[r²SCAN+rVV10] H2O/amorphous InGaZnO4 adsorption system with a bare substrate, molecular adsorption, coverage 0.86 nm⁻² (remark: one small patch, and a learned potential made the glass; at best metastable, as a reacted form is lower in r2SCAN+rVV10): shortest O(adsorbate)-Zn(surface) bond length = 2.03 Å, shortest H-bond length, O-H···O, measured from the adsorbate's H to the acceptor O = 1.55 Å, maximum change in O–H bond length upon adsorption = 0.074 Å
[r²SCAN+rVV10] HCOOH on F-terminated wurtzite ZnO(10-10), 11.9 F per nm², molecular adsorption, coverage 0.75 nm⁻² (remark: the surface is metastable, as it has a lower form; at best metastable, as a reacted form is lower in r2SCAN+rVV10): shortest O(adsorbate)-Zn(surface) bond length = 2.11 Å, min. d(H···F), H-bond with the adsorbed molecule's O-H as the donor = 1.55 Å, maximum change in C–O bond length upon adsorption = -0.053 Å, maximum change in O–H bond length upon adsorption = 0.036 Å, maximum change in C–H bond length upon adsorption = -0.005 Å
[r²SCAN+rVV10] H2O adsorbed on bare zinc-blende ZnS(110), molecular adsorption, coverage 0.82 nm⁻²: shortest O(adsorbate)-Zn(surface) bond length = 2.11 Å, min. d(H···S), H-bond with the adsorbed molecule's O-H as the donor = 2.49 Å, maximum change in O–H bond length upon adsorption = 0.014 Å